Q: What does r2SCAN give for Y2Co3Ru3B4 (space group #10)?
A: The ⟨V_Bader⟩(Y) is 13.5 Å3, the ⟨V_Bader⟩(Co) is 11.7 Å3, the ⟨V_Bader⟩(Ru) is 16.0 Å3 and the ⟨V_Bader⟩(B) is 8.5 Å3.

Task: estimate the r2SCAN result for Zr2Pt4AlSi3 (space group P-4m2).
Answer: ⟨V_Bader⟩(Zr) 14.3 Å3, ⟨V_Bader⟩(Pt) 23.4 Å3, ⟨V_Bader⟩(Al) 5.2 Å3 and ⟨V_Bader⟩(Si) 11.9 Å3

Q: What does r2SCAN give for Hf3NbN (space group Pm-3m)?
A: The ⟨V_Bader⟩(Hf) is 16.8 Å3, the ⟨V_Bader⟩(Nb) is 26.0 Å3 and the ⟨V_Bader⟩(N) is 11.5 Å3.

Q: What does r2SCAN give for Ni2S (space group Cmc21)?
A: The ⟨V_Bader⟩(Ni) is 11.7 Å3 and the ⟨V_Bader⟩(S) is 15.3 Å3.

Task: estimate the r2SCAN+U result for ZnMnSnO4 (space group P4122).
Answer: ⟨V_Bader⟩(Zn) 11.4 Å3, ⟨V_Bader⟩(Mn) 9.6 Å3, ⟨V_Bader⟩(Sn) 9.9 Å3 and ⟨V_Bader⟩(O) 13.3 Å3

Task: estimate the r2SCAN result for SrZnO2 (space group #122).
Answer: ⟨V_Bader⟩(Sr) 16.7 Å3, ⟨V_Bader⟩(Zn) 10.8 Å3 and ⟨V_Bader⟩(O) 14.7 Å3

Task: estimate the r2SCAN result for Zr2PtZn16 (space group R3m).
Answer: ⟨V_Bader⟩(Zr) 16.5 Å3, ⟨V_Bader⟩(Pt) 21.0 Å3 and ⟨V_Bader⟩(Zn) 14.1 Å3

Task: estimate the r2SCAN result for V4CoRu5 (space group #123).
Answer: ⟨V_Bader⟩(V) 9.1 Å3, ⟨V_Bader⟩(Co) 11.0 Å3 and ⟨V_Bader⟩(Ru) 17.1 Å3

Q: What does r2SCAN give for Ir2FeGa (space group #139)?
A: The ⟨V_Bader⟩(Ir) is 17.9 Å3, the ⟨V_Bader⟩(Fe) is 9.2 Å3 and the ⟨V_Bader⟩(Ga) is 9.9 Å3.

Q: What does r2SCAN give for Cr2CoPd9 (space group #123)?
A: The ⟨V_Bader⟩(Cr) is 10.7 Å3, the ⟨V_Bader⟩(Co) is 11.1 Å3 and the ⟨V_Bader⟩(Pd) is 15.8 Å3.

Q: What does r2SCAN give for PdAg3 (space group Pm-3m)?
A: The ⟨V_Bader⟩(Pd) is 17.3 Å3 and the ⟨V_Bader⟩(Ag) is 16.4 Å3.

Task: estimate the r2SCAN result for LaRhZnSi2 (space group I-4m2).
Answer: ⟨V_Bader⟩(La) 20.6 Å3, ⟨V_Bader⟩(Rh) 20.1 Å3, ⟨V_Bader⟩(Zn) 13.6 Å3 and ⟨V_Bader⟩(Si) 17.4 Å3

Task: estimate the r2SCAN+U result for MnTcO4F (space group #12).
Answer: ⟨V_Bader⟩(Mn) 9.7 Å3, ⟨V_Bader⟩(Tc) 11.5 Å3, ⟨V_Bader⟩(O) 17.5 Å3 and ⟨V_Bader⟩(F) 16.9 Å3

Task: estimate the r2SCAN result for ZrRu4Al3 (space group #123).
Answer: ⟨V_Bader⟩(Zr) 11.7 Å3, ⟨V_Bader⟩(Ru) 21.2 Å3 and ⟨V_Bader⟩(Al) 5.9 Å3

Task: estimate the r2SCAN+rVV10 result for C3H8Cl5N2NaO2Os (space group P-1).
Answer: ⟨V_Bader⟩(Na) 8.7 Å3, ⟨V_Bader⟩(Os) 13.4 Å3, ⟨V_Bader⟩(C) 10.1 Å3, ⟨V_Bader⟩(O) 19.3 Å3, ⟨V_Bader⟩(N) 10.8 Å3 and ⟨V_Bader⟩(H) 3.8 Å3

Task: estimate the r2SCAN result for Zr4AlC3 (space group #194).
Answer: ⟨V_Bader⟩(Zr) 13.0 Å3, ⟨V_Bader⟩(Al) 26.3 Å3 and ⟨V_Bader⟩(C) 14.7 Å3

Q: What does r2SCAN give for Y2MgPd9 (space group #123)?
A: The ⟨V_Bader⟩(Y) is 13.1 Å3, the ⟨V_Bader⟩(Mg) is 5.5 Å3 and the ⟨V_Bader⟩(Pd) is 18.5 Å3.

Q: What does r2SCAN give for V12CoAl3 (space group #47)?
A: The ⟨V_Bader⟩(V) is 12.7 Å3, the ⟨V_Bader⟩(Co) is 16.3 Å3 and the ⟨V_Bader⟩(Al) is 14.4 Å3.

Q: What does r2SCAN give for Sc13Mg3 (space group #38)?
A: The ⟨V_Bader⟩(Sc) is 23.5 Å3 and the ⟨V_Bader⟩(Mg) is 24.8 Å3.

Task: estimate the r2SCAN result for CuTi2Se4 (space group #12).
Answer: ⟨V_Bader⟩(Cu) 12.0 Å3, ⟨V_Bader⟩(Ti) 9.9 Å3 and ⟨V_Bader⟩(Se) 26.3 Å3

Task: estimate the r2SCAN+rVV10 result for VS3 (space group #11).
Answer: ⟨V_Bader⟩(V) 8.4 Å3 and ⟨V_Bader⟩(S) 20.0 Å3

Q: What does r2SCAN give for AgAu2Sn6 (space group #12)?
A: The ⟨V_Bader⟩(Ag) is 21.5 Å3, the ⟨V_Bader⟩(Au) is 23.7 Å3 and the ⟨V_Bader⟩(Sn) is 26.3 Å3.

Q: What does r2SCAN give for Ba3AgBiO6 (space group R-3c)?
A: The ⟨V_Bader⟩(Ag) is 20.9 Å3, the ⟨V_Bader⟩(Ba) is 24.0 Å3, the ⟨V_Bader⟩(Bi) is 12.2 Å3 and the ⟨V_Bader⟩(O) is 14.6 Å3.

Task: estimate the r2SCAN result for Y4RhAu3 (space group #123).
Answer: ⟨V_Bader⟩(Y) 15.3 Å3, ⟨V_Bader⟩(Rh) 27.3 Å3 and ⟨V_Bader⟩(Au) 29.8 Å3

Task: estimate the r2SCAN+rVV10 result for C10H8CoN2S2 (space group C2/c).
Answer: ⟨V_Bader⟩(N) 13.4 Å3, ⟨V_Bader⟩(H) 6.2 Å3, ⟨V_Bader⟩(Co) 12.2 Å3, ⟨V_Bader⟩(C) 10.8 Å3 and ⟨V_Bader⟩(S) 30.3 Å3

Q: What does r2SCAN give for CaLaGa3 (space group #63)?
A: The ⟨V_Bader⟩(Ca) is 16.2 Å3, the ⟨V_Bader⟩(La) is 24.2 Å3 and the ⟨V_Bader⟩(Ga) is 28.0 Å3.

Task: estimate the r2SCAN result for Mg6AuIn (space group P4/mmm).
Answer: ⟨V_Bader⟩(Mg) 9.4 Å3, ⟨V_Bader⟩(Au) 56.0 Å3 and ⟨V_Bader⟩(In) 51.5 Å3

Q: What does r2SCAN+rVV10 give for Y3SbSe2 (space group #164)?
A: The ⟨V_Bader⟩(Y) is 16.4 Å3, the ⟨V_Bader⟩(Sb) is 39.5 Å3 and the ⟨V_Bader⟩(Se) is 32.3 Å3.

Task: estimate the r2SCAN result for Ca2LaAl (space group P4mm).
Answer: ⟨V_Bader⟩(Ca) 24.5 Å3, ⟨V_Bader⟩(La) 44.8 Å3 and ⟨V_Bader⟩(Al) 44.7 Å3

Q: What does r2SCAN give for Ta4CoNi (space group #124)?
A: The ⟨V_Bader⟩(Ta) is 16.0 Å3, the ⟨V_Bader⟩(Co) is 14.0 Å3 and the ⟨V_Bader⟩(Ni) is 14.3 Å3.

Q: What does r2SCAN+rVV10 give for CsPuGeSe4 (space group #2)?
A: The ⟨V_Bader⟩(Cs) is 38.7 Å3, the ⟨V_Bader⟩(Pu) is 21.8 Å3, the ⟨V_Bader⟩(Ge) is 14.7 Å3 and the ⟨V_Bader⟩(Se) is 35.5 Å3.

Q: What does r2SCAN+rVV10 give for Lu(OH)2Cl (space group #62)?
A: The ⟨V_Bader⟩(Lu) is 11.9 Å3, the ⟨V_Bader⟩(O) is 12.8 Å3, the ⟨V_Bader⟩(H) is 2.1 Å3 and the ⟨V_Bader⟩(Cl) is 25.7 Å3.